GaAl4BN6 (space group Cm), at 3 gigapascals by GLLB-SC -> CBM effective mass 0.35 m_e
Pb4S2SeTe (space group Pm) by r²SCAN+rVV10 -> CBM effective mass 0.45 m_e
ordered Cd0.8Zn0.2Te (space group Imm2), (001) biaxial strain, ε_∥ = -4.5%, ε_⊥ = 0 by DFT-PBE -> CBM effective mass 0.07 m_e
lead(II) selenide, isolated sheet by DFT-PBEsol -> CBM effective mass 0.11 m_e
Rb2Se3 (space group Cmc21), -2.25% strain along the [010] axis, no transverse cell relaxation by vdW-DF-C09 -> CBM effective mass 0.52 m_e
GeSi5N8 (space group Pm) by DFT-PBE -> CBM effective mass 0.46 m_e
Ga4TeSeS2 (space group P3m1) by DFT (LDA) -> CBM effective mass 0.11 m_e
SnSi5Ge6 (space group C2) by GFN1-xTB (tight binding) -> CBM effective mass 0.35 m_e
zirconium orthosilicate (space group Cm) by DFT-r2SCAN -> CBM effective mass 0.66 m_e
Ba3Pb2O7 (space group Fmmm), on the lattice of Ba3Ti2O7 by DFT-r2SCAN -> CBM effective mass 0.34 m_e
GaAl3N4 (space group P3m1) by PW91 -> CBM effective mass 0.27 m_e
pyrite-type HAlO2, +2.4% strain along the [001] axis, no transverse cell relaxation by DFT-PBE -> CBM effective mass 0.37 m_e